Simulation summary

RuIr2Ni3Si3 [Amm2] / PBEsol / E_f: -0.59 eV per atom
BeLiAs [P4/nmm] / PBE / E_f: -0.49 eV per atom
MoVS₂Se₂ [P6̄m2] / PBE (remark: doubtful: it includes the strain energy of another functional's geometry) / E_f: -0.80 eV per atom
SnSi2Ge3 [Imm2] / r²SCAN+SOC (remark: doubtful: it includes the strain energy of another functional's geometry) / E_f: 0.05 eV per atom